r2SCAN + spin-orbit coupling run on strontium carbide-II (C2/c, no. 15), conduction electrons finished: Seebeck coefficient at 300 K (doping 1e+18 per cm³) = -428 μV/K, Seebeck coefficient at 300 K (doping 1e+19 per cm³) = -236 μV/K, Seebeck coefficient at 300 K (doping 1e+20 per cm³) = -81 μV/K
r2SCAN + spin-orbit coupling run on Nb2PdS6 (C2/m, no. 12) (remark: The undoped crystal's own electrons and holes change the coefficient by 10 μV/K or more up to 10²⁰ per cm³ at 300 K, up to 10²⁰ at 600 K and up to 10²¹ at 900 K, and the second set's often at heavier doping and lower temperature too. Those values, of which some even have their sign reversed, hang on the overlap, and on giving electrons and holes the same relaxation time. r2SCAN can close a real gap. HSE06 gives these bands a gap of 0.01 eV) finished: undoped Seebeck coefficient with scattering by density of states (300 K) = 10 μV/K, undoped Seebeck coefficient with scattering by density of states (600 K) = 28 μV/K, undoped Seebeck coefficient with scattering by density of states (900 K) = 29 μV/K